Within r²SCAN ΔSCF on r²SCAN+rVV10 geometries, an O atom (in C6H18HfN3O3; bonded to H and O; donating an H bond to O) of the adsorbed product of the step O-Hf(NMe2)3* + O3 → O-Hf(NMe2)2(NMeCH2-OOOH)* (earlier: Hf(NMe2)4 binds at O-H and loses NMe2 as HNMe2) on HfO2(-111) (monoclinic, hydroxylated, 2.3 terminal OH nm⁻² + 2.3 bridging OH nm⁻²) (coverage 0.76 per nm²) (remark: its lab check passed, but had no case like this; the product may have lower forms) is found to have an O 1s initial-state shift vs. the substrate line of 2.38 eV.

CH3OH* dissociation to CH2OH* + H* on the RhAl(110) surface exposing both Al and Rh was studied in optB88-vdW//rev-vdW-DF2 (remark: the same calculation in rev-vdW-DF2 missed its lab check), where its activation energy (E_a) relative to the adsorbed reactant state equals 1.02 eV and its apparent activation energy relative to the gas-phase reactant equals 0.27 eV.

the gas-phase dissociative ionization e⁻ + BMe2(OCH2CF3) → BMe(OCH2CF3) + CH3⁺ + 2 e⁻ was studied in B2GP-PLYP-D3(BJ)//ωB97X-D3(BJ) (remark: not checked against measurements), where its thermochemical onset at 0 K equals 14.10 eV.

The O vacancy in β-Ga2O3 [C2/m, No. 12] (fourfold O site, charge +2, no free-carrier scattering, averaged over directions) was studied in HSE06 (partly with r²SCAN force constants) + T-matrix and Boltzmann transport (remark: the same calculation in r2SCAN missed its lab check on dopants that give free carriers; the defect's scattering is probably a little low; a lower structure may have been missed; this charge state may not be the stable one), where its critical defect concentration for a 10% drop in κ_L at 300 K equals 5.1e+19 cm⁻³ and its critical defect concentration for a 50% drop in κ_L at 300 K equals 8.2e+20 cm⁻³.

Within r2SCAN, the N_O-N_O associate in sinoite (Si2N2O) (charge 0, atom: Si with 4 N at 1.70 to 1.74 Å, 1.7 Å from the defect) is found to have a Si Bader charge q (ground state) of 3.08 e and a Si Bader charge variation ΔQ with respect to the perfect lattice of -0.05 e.

Slip by 1/6[11-2] on the (111) plane in InP [F-43m, No. 216] (in the glide set, with 10×10²⁰ free electrons per cm³) was studied in PBEsol on r²SCAN geometries (remark: not checked against measurements), where its unstable stacking fault energy γ_usf with relaxation only normal to the slip plane equals 1085 mJ/m² and its GSFE at full slip (normal relaxation only) equals 20.3 mJ/m².

Slip by 1/6[11-2] on the (111) plane in GaSb [F-43m, No. 216] (in the glide set, under 3% tensile strain along the plane's normal, counting the work against that constant stress) was studied in PBEsol on r²SCAN geometries (remark: not checked against measurements), where its unstable stacking fault energy γ_usf with relaxation only normal to the slip plane equals 929 mJ/m² and its GSFE at full slip (normal relaxation only) equals 45.4 mJ/m².

Within harmonic transition-state theory on rev-vdW-DF2, the reaction Mo(EtCp)* + O* → Mo(cyclo[C(CHCH3)CHCHCHCH])* + OH* on Mo(110) (remark: this method missed its lab check on barriers; the barrier may be too low, as DFT didn't follow the whole path) is found to have a log10 of the forward rate constant in s⁻¹ at 200 °C, per site at unit coverages of -3.4, a log10 of the forward rate constant in s⁻¹ at 300 °C, per site at unit coverages of -0.6, a log10 of the forward rate constant in s⁻¹ at 400 °C, per site at unit coverages of 1.3 and a 300 °C reverse rate constant per site at unit coverages, log10(k/s⁻¹) of 3.8.

the rhodium–tantalum neutral-atom pair in isolation (lowest electronic state found, relative to the separate atoms) was studied in scalar-relativistic ωB97M-V (remark: not checked against measurements), where its interaction energy at a separation of 0.35 Å equals 10879.6 eV, its interaction energy at a separation of 0.4 Å equals 7435.5 eV, its interaction energy at a separation of 0.45 Å equals 5163.5 eV, its interaction energy at a separation of 0.5 Å equals 3627.6 eV, its interaction energy at a separation of 0.6 Å equals 1929.7 eV and its interaction energy at a separation of 0.7 Å equals 1095.8 eV.

Within HSE06 (partly with r²SCAN force constants) + T-matrix and Boltzmann transport, the point defect La_C in β-SiC (charge +3, La relaxed off the site, no free-carrier scattering, 1e20 defects/cm³) (remark: the same calculation in r2SCAN missed its lab check on dopants that give free carriers; from a small supercell, whose images affect the defect strongly) is found to have an avg. phonon-defect scattering rate (ΔM only, f = 2 THz) of 1.9 ns⁻¹, an avg. phonon-defect scattering rate (ΔM only, f = 3 THz) of 17 ns⁻¹, an avg. phonon-defect scattering rate (ΔM only, f = 4 THz) of 170 ns⁻¹, an avg. phonon-defect scattering rate (ΔM only, f = 6 THz) of 230 ns⁻¹, an avg. phonon-defect scattering rate (ΔM only, f = 8 THz) of 76 ns⁻¹ and an avg. phonon-defect scattering rate (ΔM only, f = 12 THz) of 75 ns⁻¹.

MoCl5 adsorbed on a full inhibitor layer of hexafluoroacetylacetone (enol) (bound by Hhfac + OH* → C5HO2F6* + H2O; 2.7 per nm²), less one molecule per cell, on amorphous Al2O3 with 7.2 OH per nm² (1.11 nm² cell) was studied in HSE06-D3(BJ)//r²SCAN+rVV10 (remark: not checked against measurements; one patch of a glass that a learned potential made; the slab has a lower form), where its molecular adsorption energy, E(surface + molecule) − E(surface) − E(molecule) equals -0.85 eV.

Within r²SCAN with a full core hole, a hydroxyl's O at interstitial H (charge +1) in amorphous In-Ga-Zn oxide (In:Ga:Zn = 2:2:1) (remark: such values missed their lab check; a learned potential made the glass; some sites include a lasting rearrangement of the glass) is found to have an O K-edge onset (σ = 0.25 Mb, 1 eV broadening, calibrated to expt. ZnO peak, avg. of 16 sites) of 533.56 eV, a lowest O K-edge XAS onset energy among 16 sites (at a cross section of 0.25 Mb, broadened by 1 eV, aligned to the experimental ZnO peak) of 532.72 eV, an O K-edge onset (σ = 0.25 Mb, 1 eV broadening, calibrated to expt. ZnO peak, max. of 16 sites) of 534.24 eV, a 1σ scatter of the O K-edge XAS onset over 16 sites of 0.40 eV, a site-averaged oxygen K-edge X-ray absorption onset for the 3 atoms bound to 1 gallium and 1 zinc (taken at 0.25 Mb after 1 eV broadening and calibration to the experimental peak of ZnO) of 533.76 eV and a site-averaged oxygen K-edge X-ray absorption onset for the 3 atoms bound to 1 indium and 1 gallium (taken at 0.25 Mb after 1 eV broadening and calibration to the experimental peak of ZnO) of 533.53 eV.

the reaction Mo((CH3)3CN)2(N(CH3)2)2(NH3)* → Mo((CH3)3CN)2(N(CH3)2)(NH3)* + N(CH3)2* on Mo/N-terminated β-Mo2N(001) was studied in harmonic transition-state theory on rev-vdW-DF2 (remark: this method missed its lab check on barriers; the program warned about an electronic state), where its log10 of the forward rate coefficient in s⁻¹ at 200 °C equals 5.5, its log10 of the forward rate coefficient in s⁻¹ at 300 °C equals 6.9, its log10 of the forward rate coefficient in s⁻¹ at 400 °C equals 7.9 and its 300 °C reverse rate constant per site at unit coverages, log10(k/s⁻¹) equals 1.1.

interstitial O in amorphous In2O3 (at a site where it rests at charge 0 as a peroxide ion, with O bonded to In at 2.20 Å, In at 2.49 Å, In at 2.58 Å, In at 2.65 Å, and O bonded to In at 2.21 Å, In at 2.27 Å, In at 2.31 Å, Fermi level at the conduction band minimum, against ½O2) was studied in HSE06 (relaxed in HSE06) (remark: a learned potential made the glass; not checked against measurements, and a related check on crystals missed; one site in one model), where its defect formation energy, q = 0 equals 0.89 eV, its defect formation energy, q = -1 equals 1.23 eV and its defect formation energy, q = -2 equals 0.72 eV.

An O atom (bonded to 1 Si at 1.53 Å; 0.0 Å from the defect's centre; 3.6 Å into the amorphous SiO2 from the interface) at an O dangling bond (backed by one Si) (charge -1; 3.6 Å into the amorphous SiO2 from the interface) in a stack of model 2 of the SiO2/Si(110) interface was studied in HSE06 ΔSCF (remark: atoms' shifts narrowly missed their lab check; one small model of the interface), where its O 1s BE shift vs. the same atom without the defect equals -5.15 eV.

the Si(CH3)(OSiH3)3 + NH2OH reaction yielding CH4 + Si(ONH2)(OSiH3)3 in water (undissociated molecules at 1 mol/L in pure water, no explicit solvent) was studied in r²SCAN-D4/SMD//B3LYP-D4 (remark: checked against only a few measurements), where its change in Gibbs energy on reaction at 25 °C equals -87.2 kJ/mol.